Simulation summary

MoVSe4 (space group Pc, No. 7) by DFT-PBEsol → average Mo-site bond length (7 nearest neighbors) 2.572 Å